Calculations on As replacing Zn in ZnInGaO4 (R3m, rhombohedral) (ordered cell, q = +3, no phonon-electron scattering, isotropic average) with HSE06 (partly with r2SCAN force constants) + T-matrix and Boltzmann transport (remark: the same calculation in r2SCAN missed its lab check on dopants that give free carriers; the defect's scattering is probably a little low; the real, disordered material conducts heat much less well) yield a defect concentration for a 50% reduction in lattice thermal conductivity at 300 K of 3.7e+20 cm⁻³.
With PBEsol (partly with r2SCAN force constants) + T-matrix and Boltzmann transport, we obtain for Zn replacing Ga in α-Ga2O3 (charge state +1, 2 unpaired electrons, free-carrier scattering neglected, directionally averaged) (remark: the same calculation in r2SCAN missed its lab check on dopants that give free carriers; the defect's scattering is probably a little low; leaves out scattering by the defect's spin or reorientation; the change in the bonds probably reaches beyond the atoms calculated; sensitive to a small gap between the defect's levels) a defect concentration for a 10% reduction in lattice thermal conductivity at 300 K of 1.4e+20 cm⁻³.